Computed values

Within HSE12s, BaSrMg (Imma) is found to have a D(E) averaged from about 0.2 eV below to about 0.2 eV above E<sub>F</sub> of 1.153 states/eV per atom.
Within GGA-PBEsol, CuTiGe (#139) is found to have an intrinsic resistivity at 300 K of 13.0 micro-ohm cm.
Within rVV10, SnZr<sub>2</sub>Se<sub>3</sub>S<sub>3</sub> (#1) is found to have a heat of formation of -1.09 eV/atom.
Within TASK, V<sub>3</sub>S<sub>3</sub>SeTe<sub>2</sub> (#8) is found to have a total magnetic moment per atom of 0.33 μB per atom.
MgZnSSe (#160) (biaxially strained by -2.4% in the (10-10) plane, cell otherwise fixed) was studied in HSE, where its computed minimum vertical band gap equals 3.202 eV.
SnGe5 (Imm2) (+1.5% biaxial strain in the (010) plane) was studied in rSCAN, where its D(E) averaged from about 0.2 eV below to about 0.2 eV above E<sub>F</sub> equals 0.018 states/eV per atom.
CrFe<sub>2</sub>Si (#139) was studied in r²SCAN (remark: doubtful), where its computed bandgap energy equals 0.28 eV.
NaLuSb2O6 (R3) was studied in GAM, where its relative permittivity ε<sub>r</sub> (electronic contribution, averaged over directions) equals 4.296, its orientationally averaged refractive index in the long-wavelength limit equals 2.073 and its signed birefringence (n<sub>ε</sub> − n<sub>ω</sub>) equals 0.002.
Within r²SCAN, LaCuSi (P63/mmc) (on the lattice of LaZnSi) is found to have a lowest optical-branch frequency at the BZ center (negative for an imaginary mode) of 74.04 1/cm.
Within MGGAC, CsAg<sub>3</sub>Se<sub>2</sub> (#164) is found to have an electron effective mass m* of 0.53 mₑ.
Within HISS, In5N2AsSb2 (R3m) is found to have a computed bandgap energy of 0.00 eV.
Within r²SCAN, HfSnO<sub>4</sub> (#47) is found to have a lowest optical-branch frequency at the BZ center (negative for an imaginary mode) of 64.46 1/cm, a κ<sub>l</sub>,avg (300 K) of 27.25 W/m-K and a lattice thermal conductivity (κ<sub>xx</sub> + κ<sub>yy</sub> + κ<sub>zz</sub>)/3 at 300 K with one isotope per element of 27.80 W/m-K.